Compound  Space group  Case  Method  Density of states within about 0.2 eV of the Fermi level [states/eV per atom]
In$_{4}$LaScY$_{2}$(11-20) slab  R-3m, #166  13.1 Å thick  PBEsol  0.852